C (Fd-3m, No. 227), Zn(C) defect, defect charge +1, spin magnetic moment 3 μB by HSE06 hybrid DFT (remark: its small supercell probably lowers the symmetry; from a small supercell, whose images affect the defect strongly) → d(Zn–C) for the 4 closest C atoms 1.81 angstrom, force constant k of the Zn–C stretch (4 nearest C atoms) 19.5 eV/Å²